DFT results

Task: estimate the DFT-HSE06 result for interstitial H in amorphous InGaZnO4 of low density (5.24 g/cm³) (168-atom sample no. 7) (remark: a learned potential made the glass; the activation energy is too high, to judge by measurements).
Answer: macroscopic migration barrier, highest saddle on the easiest long-range path minus deepest-site energy, q = +1 1.42 eV